Crystal, Case, Theory, Remark, Stable charge across the gap of Si0.75Ge0.25 [e]
"O vacancy near the SiO2/Si0.75Ge0.25(110) interface, Si0.75Ge0.25 coherently strained to Si", "layer: amorphous SiO2, distance from interface 2: 0.6 Å, bonded atoms: 2 Si", HISS, one site in one model; shallow levels aren't counted, 0.00
"complex of Cl with a Si dangling bond (back-bond atoms: Ge, O, Si) near the interface of HfO2/SiO2 on Si0.75Ge0.25(001) held at the in-plane lattice constant of Si", "interface 1 (upper (001) face of Si0.75Ge0.25 under SiO2), 0.6 Å into Si0.75Ge0.25", HISS, one site in one model; shallow levels aren't counted; a lower structure may be missing, 0.00